Computed values

Li2CdSnS4 (I-42m); DFT (LDA); electron band mass 0.23 m0
MgPb4SSe4 (I4/m), at 6 GPa; BEEF-vdW; electron band mass 0.22 m0